| Crystal | Symmetry | Functional | Remark | Total magnetic moment per atom [Bohr magnetons per atom] |
|---|---|---|---|---|
| Ta$_{5}$B$_{6}$ | Cmmm | r²SCAN | - | 0.00 |
| LiDyO$_{2}$ | Pnma | r²SCAN | 4f moments left out | 0.00 |